Calculated properties

Task: estimate the r2SCAN result for La$_2$LuO$_6$Y (space group R3, #146).
Answer: mean electron effective mass 0.61 electron masses

Q: What does r2SCAN give for Cs$_4$IrS$_4$ (space group C2/m, #12) (remark: not the ground state)?
A: The net magnetic moment is 0.33 μB per atom.